First-principles data

- La2Rh2Ag in P2/m: r2SCAN lowest zone-center optical phonon frequency (negative if imaginary) 43.05 1/cm
- HgSiS in Pmn21: r2SCAN lowest zone-center optical phonon frequency (negative if imaginary) 23.89 1/cm
- ZrHfSi in P4/nmm: PBEsol lowest zone-center optical phonon frequency (negative if imaginary) 96.01 1/cm
- MgS in R3m: PBEsol lowest zone-center optical phonon frequency (negative if imaginary) 61.40 1/cm, one-third of the trace of the high-frequency dielectric tensor 4.142, polarization-averaged long-wavelength refractive index 2.035, birefringence (n_e − n_o) 0.013; vs lab value: MgS (B1, Fm-3m): refractive index = 2.271 (at 589 nm); MgS (rock-salt, Fm-3m): electronic permittivity = 5.11
- LuZnRbBr6 in P312: PET-OMAD-S (machine-learned potential) lowest zone-center optical phonon frequency (negative if imaginary) 28.02 1/cm
- Li2TlAlSe4 in I-4: PBEsol lowest zone-center optical phonon frequency (negative if imaginary) 54.12 1/cm, one-third of the trace of the high-frequency dielectric tensor 6.634, polarization-averaged long-wavelength refractive index 2.576
- AlPS4 in I-4, +1.5% biaxial strain in the (001) plane: PBEsol lowest zone-center optical phonon frequency (negative if imaginary) 99.93 1/cm
- Ga2SeS in Pmn21: r2SCAN lowest zone-center optical phonon frequency (negative if imaginary) 58.58 1/cm, direction-averaged lattice contribution to the thermal conductivity at 300 K 7.576 W/m-K, orientation-averaged phonon thermal conductivity at 300 K for isotopically pure material 7.685 W/m-K
- ZnCdMn2O4 in I-42m: PET-OMat-S (machine-learned potential) (remark: not the ground state) lowest zone-center optical phonon frequency (negative if imaginary) 105.7 1/cm
- Cu4AgNb in F-43m, on the lattice of NbRuCu4: HSE06 lowest zone-center optical phonon frequency (negative if imaginary) 104.1 1/cm
- YbNi2Si2 in I4/mmm: PBEsol lowest zone-center optical phonon frequency (negative if imaginary) 127.6 1/cm
- RbCa2Cl5 in Immm, +2.4% shear strain between [010] and [100]: PET-OMAD-S (machine-learned potential) lowest zone-center optical phonon frequency (negative if imaginary) 39.74 1/cm
- Ru2Sc3Si in P4/mmm: PET-OMat-S (machine-learned potential) lowest zone-center optical phonon frequency (negative if imaginary) 115.9 1/cm
- ZnCu2Br4 in P-42m, at 3 GPa: HISS lowest zone-center optical phonon frequency (negative if imaginary) 46.37 1/cm
- In3Ir2Sc3 in P-62m: PBEsol lowest zone-center optical phonon frequency (negative if imaginary) 79.26 1/cm, basal-plane resistivity due to electron-phonon scattering at 300 K 30.06 μΩ·cm, ρ_ph(300 K) along c 17.16 μΩ·cm, electron-phonon coupling constant λ 0.437, electronic mean free path ℓ at 300 K 5.692 nm
- ZnIr7 in Fm-3m: PBEsol lowest zone-center optical phonon frequency (negative if imaginary) 94.30 1/cm, electron-phonon coupling constant λ 0.487, electronic mean free path ℓ at 300 K 5.970 nm
- AlOsMoLi in F-43m, +2.4% biaxial strain in the (001) plane, other dimensions held: HSE06 lowest zone-center optical phonon frequency (negative if imaginary) 148.1 1/cm
- Pb5S3Se2 in R-3m: r2SCAN lowest zone-center optical phonon frequency (negative if imaginary) 23.73 1/cm
- Al2InYN4 in I-4: r2SCAN lowest zone-center optical phonon frequency (negative if imaginary) 169.4 1/cm
- Li2MgTiSe4 in P2/m, on the lattice of Li2MgZrSe4: PBEsol lowest zone-center optical phonon frequency (negative if imaginary) -128.7 1/cm
- Rb2AsOF5 in I4mm, +1% biaxial strain in the (110) plane: PBEsol lowest zone-center optical phonon frequency (negative if imaginary) 38.25 1/cm, one-third of the trace of the high-frequency dielectric tensor 2.116, polarization-averaged long-wavelength refractive index 1.455
- GaCa3N in Pm-3m: vdW-DF3-opt1 lowest zone-center optical phonon frequency (negative if imaginary) 110.0 1/cm
- LaCsTe2 in P63/mmc: r2SCAN lowest zone-center optical phonon frequency (negative if imaginary) 25.43 1/cm, direction-averaged lattice contribution to the thermal conductivity at 300 K 1.639 W/m-K, lattice thermal conductivity perpendicular to the c axis at 300 K 1.927 W/m-K, κ_L along the c axis at 300 K 1.063 W/m-K, orientation-averaged phonon thermal conductivity at 300 K for isotopically pure material 1.645 W/m-K
- Zn2Hg2S3Se in R3m: PBEsol lowest zone-center optical phonon frequency (negative if imaginary) 22.07 1/cm, direction-averaged lattice contribution to the thermal conductivity at 300 K 1.584 W/m-K, lattice thermal conductivity perpendicular to the c axis at 300 K 1.992 W/m-K, orientation-averaged phonon thermal conductivity at 300 K for isotopically pure material 1.611 W/m-K